DFT results

| Formula | Case | Method | Remark | min. d(O–Ga), adsorbate O to surface Ga [angstrom] | min. d(C–N), adsorbate C to surface N [angstrom] | Length of the shortest O-H···N H-bond, measured from the adsorbate H atom to the acceptor [angstrom] | Largest Δr(C–O) upon adsorption [angstrom] | Largest Δr(O–H) upon adsorption [angstrom] | Largest Δr(C–H) upon adsorption [angstrom] |
|---|---|---|---|---|---|---|---|---|---|
| HCOOH on the bare GaN(10-10) surface | 1.01 intact molecules per nm² | r2SCAN+rVV10 | at best metastable, as a reacted form is lower in r2SCAN+rVV10 | 1.85 | 1.51 | 2.17 | 0.198 | 0.006 | 0.001 |